Calculated properties

LDA run on polar Pca2₁ phase of Hf0.5Zr0.5O2 with 12.5 cat.% Y and 6.25 cat.% W, zero stress, one Hf13Zr13Y4W2O64 SQS supercell, coherent switching, oxygen moving across the cation planes, Pbcm pathway (remark: the same calculation in r2SCAN+rVV10 missed its lab check; real films switch at far lower fields) finished: intrinsic switching field from the maximum slope of the energy path, forward = 20.7 MV/cm, intrinsic coercive field from the maximum slope of the switching path, backward = 22.0 MV/cm
PBEsol run on wurtzite Al0.67Sc0.33N with Y on 16.7% of the cation sites, (0001) film at 0% biaxial strain, one quasi-random Al24Sc16Y8N48 cell, uniform polarization reversal through the layered hexagonal structure (remark: the same calculation in r2SCAN+rVV10 missed its lab check; real films switch at far lower fields) finished: intrinsic switching field from the maximum slope of the energy path, forward = 14.3 MV/cm, intrinsic coercive field from the maximum slope of the switching path, backward = 14.7 MV/cm
r2SCAN run on AlN (wurtzite), Si content 6.25% of cation sites, compensating cation vacancies 2.08% of cation sites, biaxially strained (-1%) (0001) film, single Al44Si3N48 SQS, coherent polarization reversal through the layered hexagonal phase (remark: the same calculation in r2SCAN+rVV10 missed its lab check; real films switch at far lower fields) finished: intrinsic switching field from the maximum slope of the energy path, forward = 40.8 MV/cm, intrinsic coercive field from the maximum slope of the switching path, backward = 40.8 MV/cm
r2SCAN run on praseodymium-doped HfO2 in the polar Pca2_1 phase, Pr on 6.25% of cation sites with compensating V_O on 1.56% of O sites, zero stress, one Hf30Pr2O63 SQS supercell, coherent switching, oxygen moving across the cation planes, Pbcm pathway (remark: the same calculation in r2SCAN+rVV10 missed its lab check; real films switch at far lower fields) finished: intrinsic switching field from the maximum slope of the energy path, forward = 18.7 MV/cm, intrinsic coercive field from the maximum slope of the switching path, backward = 18.4 MV/cm